{"formula": "adsorbed Cu monomer on a pseudomorphic Ru double layer on Pt(111)", "xc": "PBEsol", "remark": "the same calculation in r2SCAN+rVV10 missed its lab check on metal adatoms; the added element's arrangement is assumed", "adatom adsorption energy E_ads (gas-phase atom as zero, negative if bound) [eV]": -3.540}